Computed values

| Formula | Symmetry | System | Method | Remark | ⁹¹Zr quadrupole coupling constant CQ [MHz] |
|---|---|---|---|---|---|
| monoclinic ZrO2 | P21/c | defect pair of a substitutional C impurity at the O site and a substitutional Nb impurity at the Zr site, charge 0, spin 1/2, on the O site with 4 Zr at a mean 2.21 Å, about C1 symmetry, nucleus: Zr with 6 O at 2.04 to 2.29 Å and 1 C at 2.38 Å, 2.38 Å from the atom with the most spin | r2SCAN on HSE06 geometries | not checked against measurements; this charge is never the stable one | -21.3 |